DFT results

Task: estimate the PBEsol+SOC result for trigonal Pd$_{3}$Pt$_{2}$Si$_{4}$ in #156.
Answer: density of states within about 0.2 eV of the Fermi level 0.404 states/eV per atom

Q: What does r2SCAN give for rhombohedral AlAsNiSe in #160?
A: The volume is 21 Å³ per atom.

Q: What does TPSS give for tetragonal Ge$_{2}$Hf$_{2}$Ta in #127?
A: The formation energy is -0.7 eV per atom.

Q: What does PBEsol give for cubic Co$_{2}$FeGa in #225 (under 6 GPa pressure)?
A: The density of states within about 0.2 eV of the Fermi level is 0.299 states/eV per atom, the mean Fermi velocity is 5.723 10⁵ m/s, the spin polarisation near the Fermi level is 42.72 %, the shear modulus (Hill average) is 105.4 GPa, the Young's modulus (Hill average) is 276.4 GPa and the elastic constant C11 is 317.2 GPa.

Task: estimate the r2SCAN+D3(BJ) result for monoclinic S in #15 (ε$_{biax}$ = -0.75% in the (100) plane).
Answer: hole mass (harmonic mean over directions) 1.934 m_e, energy relative to the unstrained cell 0.199 meV/atom and mean in-plane stress, positive in tension -0.113 GPa

Q: What does PBEsol give for orthorhombic Ag$_{4}$CaMg$_{2}$Sr in #25 (ε$_{biax}$ = +2.4% in the (010) plane)?
A: The volume is 24 Å³ per atom.

Task: estimate the r2SCAN result for Sc5Pt4Li in P4/mmm.
Answer: lattice constant a 3.372 Å, lattice constant c 16.09 Å, density 9.182 g/cm³, mean distance to the nearest neighbour 2.849 Å, shortest distance from Li to its first shell of neighbours 3.000 Å and longest distance from Li to its first shell of neighbours 3.372 Å

Q: What does HSE06 give for Mg3Pd4Ga2 in P-3m1 (-1.2% biaxial strain in the (0001) plane)?
A: The volume is 15 Å³ per atom.